DFT results

Calculations on rhombohedral Cr₂CN [R3̄m, #166] (spins alternating (0001) planes) with DFT-PBEsol yield a mean atomic volume of 8 A^3/atom.
With LAK, we obtain for orthorhombic Ti₂ZrBa₃O₉ [Cmmm, #65] a computed E_g (direct) of 2.687 eV.
With DFT (r2SCAN), we obtain for cubic NiSrK₂N₆O₁₂ [Fm3̄, #202] (at 1.5 GPa) a net spin moment of 0.1 μB/atom.
Calculations on monoclinic VRb₃O₃ [P2₁/c, #14] with PBE+U yield a mean atomic volume of 22 A^3/atom.